Calculated properties

* LuCuO₃ [Pnma, No. 62], (100)-oriented surface, film thickness 12.2 Å: DFT (PBEsol) conduction band minimum below the vacuum level 5.83 eV
* ZrMoGe [Pnma, No. 62], (001)-oriented surface, film thickness 8.3 Å: DFT (PBEsol) N(E) within ~0.2 eV of E_F 0.657 states/eV per atom
* Ga [Cmcm], (010) surface, 16.0 Å film: r2SCAN meta-GGA surface formation energy 0.72 J/m2 [observed: Ga (Cmce): mean surface energy 0.77 J/m² (293 K)]
* PtCu₂Al [C2/m, No. 12]: PET-OMat-S (machine-learned potential) formation energy -0.43 eV atom⁻¹
* TaW5Mo4 [P4/mmm], (110) surface, 8.9 Å film: r2SCAN meta-GGA calculated band gap 0.00 eV
* ScZrCu₄Ga₂ [P6̄m2, No. 187]: PET-MAD-S 1.6 (machine-learned potential) formation energy -0.41 eV atom⁻¹
* Mg14NbGa [P-6m2], neutral O interstitial, 32-atom cell: r2SCAN meta-GGA largest displacement magnitude among host-lattice atoms 0.107 Å
* Hf₂Mo₃Si₄ [P2₁/c, No. 14], (100)-oriented surface, film thickness 12.5 Å: r²SCAN+SOC surface formation energy 2.01 J/m2
* Ti₂MoAl₅ [P4/mmm, No. 123], Nb atom occupying a Ti lattice site (NbTi) (site 2 of 2), site fraction 1/8: GAM N(E) within ~0.4 eV of E_F 0.725 states/eV per atom
* La₃GaSi [P2₁/m, No. 11]: DFT (PBEsol) atomic volume 26.1 Å3/atom
* Ca2ZnNSb [P4/mmm], neutral Zn vacancy, 30-atom cell, from the pure elements: r2SCAN meta-GGA E_f 0.64 eV
* Y4PtIn3 [P4/mmm], (110) surface, 7.5 Å film: DFT (PBEsol) surface formation energy 1.06 J/m2
* CdBiO₃ [R3, No. 146]: revTPSS (remark: doubtful: it includes the strain energy of another functional's geometry) formation energy -1.05 eV atom⁻¹
* Zn₂Si₃O₈ [C2/m, No. 12], neutral native Si interstitial (Siᵢ), 26-atom cell, μ_i = μ_i(pure element): optB88-vdW (remark: doubtful: it includes the strain energy of another functional's geometry) E_f 3.53 eV
* Ni₆MnFe₅ [Cm, No. 8]: r2SCAN meta-GGA atomic volume 11.4 Å3/atom
* GaF3 [R-3c], (10-10) surface, 7.2 Å film: HSE06 hybrid DFT (remark: doubtful: two programs disagree under PBEsol) surface formation energy 0.69 J/m2
* La₂Ir [P3̄m1, No. 164], (101̄0)-oriented surface, film thickness 14.6 Å: r²SCAN+SOC N(E) within ~0.2 eV of E_F 0.950 states/eV per atom
* stannite copper zinc germanium sulfide, Ti atom occupying a Cu lattice site (TiCu), site fraction 1/10: DFT (PBEsol) (remark: doubtful) net magnetic moment of the simulation cell (spin only) 0.496 Bohr magnetons, maximum local spin moment 0.118 Bohr magnetons
* SnGe7 [C2/m]: r2SCAN meta-GGA N(E) within ~0.4 eV of E_F 0.034 states/eV per atom
* Sr₂Ir₂GaSi [P4mm, No. 99]: vdW-DF2 N(E) within ~0.4 eV of E_F 0.478 states/eV per atom
* TaPt₄ [I4/m, No. 87], (101)-oriented surface, film thickness 13.3 Å: r2SCAN meta-GGA surface formation energy 2.30 J/m2
* Ga₃N₂P [P3m1, No. 156], (112̄0)-oriented surface, film thickness 8.5 Å: HSE12 conduction band minimum below the vacuum level 3.89 eV
* TbAgTe₂ [P4̄2₁m, No. 113], (001)-oriented surface, film thickness 9.4 Å: HSE06 hybrid DFT (remark: not the ground state; doubtful) calculated band gap 2.21 eV
* La₃Au₃Sb₄ [I4̄3d, No. 220], P atom occupying a Sb lattice site (PSb), site fraction 1/16: HSE06 hybrid DFT a-axis lattice constant 10.14 Å, average bond length at the dopant site (3 nearest neighbors) 2.689 Å, volume change per atom -0.920 %
* UFe2Si2 [I4/mmm]: r2SCAN meta-GGA N(E) within ~0.2 eV of E_F 0.700 states/eV per atom, spin polarization around the Fermi energy 34.43 %, maximum local spin moment 2.107 Bohr magnetons
* Pt₃Ga [I4/mcm, No. 140], (101)-oriented surface, film thickness 11.2 Å: DFT (PBEsol) surface formation energy 1.78 J/m2
* Cd₃Hg₅Te₈ [Cm, No. 8], P atom occupying a Te lattice site (PTe) (site 6 of 8), site fraction 1/16: MACE-MPA-0 (machine-learned potential) energy of substitution 0.92 eV
* SrFe2NAs [Cmcm], Ni substituting for As, 1 in 6: PBEsol+DMFT largest long-lived d-shell local moment in the paramagnetic state 2.267 Bohr magnetons, largest instantaneous d-electron local moment 2.645 Bohr magnetons
* Nb₅Cu₄Si₄ [I4/m, No. 87], Ge atom occupying a Si lattice site (GeSi), site fraction 1/12: HSE06 hybrid DFT energy of substitution 0.48 eV
* HfSn2SiO8 [Immm], (001) surface, 10.0 Å film: r²SCAN+D3(BJ) calculated minimum direct energy gap 2.017 eV
* Ta₃W₃Mo₂ [P1̄, No. 2], neutral Mo antisite on the Ta site (MoTa) (next to 2 Mo and 6 W), 32-atom cell, μ_i = μ_i(pure element): DFT (PBEsol) E_f 0.15 eV
* CdI2-type tin diselenide, Ca atom occupying a Sn lattice site (CaSn), site fraction 1/9: TM (remark: doubtful: it includes the strain energy of another functional's geometry) energy of substitution -0.46 eV